DFT results

Q: What does r2SCAN with HSE06 band edges give for O on N's site in Ga2AlN3 [Imm2] (site 4d at 0 0.16 0.76, in the growth that favours it most)?
A: The E_form at the VBM (q = +1) is -1.60 eV, the E_form at the VBM (q = 0) is 2.13 eV and the E_form at the VBM (q = -1) is 6.57 eV.

Q: What does r2SCAN+rVV10 with HSE06 band edges give for a Mo_In center in InAs (indium monoarsenide) (in the growth that favours it most) (remark: further charges may be stable)?
A: The E_form at the VBM (q = +3) is 2.56 eV, the E_form at the VBM (q = +2) is 2.09 eV and the E_form at the VBM (q = +1) is 1.64 eV.